First-principles data

We ran rigid-ion Morse (force field) on GeSi2O6 (C2) (+1.5% uniaxial strain along [001], other dimensions held) and found that its energy relative to the unstrained cell is 0.739 meV/atom and its uniaxial stress, positive in tension is 1.135 GPa.

When Nb3V3As2 (R32) (+1.6% uniaxial strain along [11-20]) is calculated with SevenNet-l3i5 (machine-learned potential), the energy relative to the unstrained cell is 2.384 meV/atom and the uniaxial stress, positive in tension is 3.138 GPa.

When h-ScN (P63/mmc) (-1% uniaxial strain along [0001]) is calculated with WC (remark: doubtful: it includes the strain energy of another functional's geometry), the energy relative to the unstrained cell is 1.587 meV/atom.

When AlBAs2 (R3m) (+1.2% uniaxial strain along [1-100]) is calculated with PET-MAD-S 1.6 (machine-learned potential), the energy relative to the unstrained cell is 1.194 meV/atom and the uniaxial stress, positive in tension is 1.742 GPa.

We ran MACE-MPA-0+D3(BJ) (machine-learned potential) on ordered Mo0.5W0.5STe (P-6m2) (+1.5% biaxial strain in the (0001) plane) and found that its energy relative to the unstrained cell is 4.936 meV/atom and its mean in-plane stress, positive in tension is 2.490 GPa.

When Se (P3121) (-2.25% biaxial strain in the (0001) plane, other dimensions held) is calculated with PET-OMAD-S+D3(BJ) (machine-learned potential), the energy relative to the unstrained cell is 6.225 meV/atom and the mean in-plane stress, positive in tension is -2.190 GPa.

We ran PBE on half-Heusler LuNiBi (F-43m) (-0.5% biaxial strain in the (001) plane) and found that its energy relative to the unstrained cell is 0.653 meV/atom and its mean in-plane stress, positive in tension is -0.909 GPa.

When ordered CdS0.75Se0.25 (R3m) (+2% biaxial strain in the (0001) plane) is calculated with PET-OMat-S+D3(BJ) (machine-learned potential), the energy relative to the unstrained cell is 5.819 meV/atom and the mean in-plane stress, positive in tension is 1.756 GPa.

We ran MACE-MPA-0 (machine-learned potential) on Mg6SnZnSe8 (C2/m) (-3% biaxial strain in the (001) plane, other dimensions held) and found that its energy relative to the unstrained cell is 18.37 meV/atom and its mean in-plane stress, positive in tension is -4.854 GPa.

We ran PET-MAD-S 1.6 (machine-learned potential) on AlSb (F-43m) (+1.6% uniaxial strain along [110], other dimensions held) and found that its energy relative to the unstrained cell is 2.202 meV/atom and its uniaxial stress, positive in tension is 1.461 GPa.

When Au2CuInSn4 (P2/m) (+2.25% uniaxial strain along [100]) is calculated with MACE-MPA-0 (machine-learned potential), the energy relative to the unstrained cell is 1.903 meV/atom and the uniaxial stress, positive in tension is 1.069 GPa.

When 1T-TiS2 (P-3m1) (+2% biaxial strain in the (0001) plane) is calculated with rev-vdW-DF2, the energy relative to the unstrained cell is 6.295 meV/atom and the mean in-plane stress, positive in tension is 2.925 GPa.